[PBEsol] YB2C (#55), (100) surface plane, slab thickness = 6.7 Å: work function = 3.17 eV
[HSE06] CsCl-type VRu: DOS within ~0.4 eV of EF = 1.155 states/eV per atom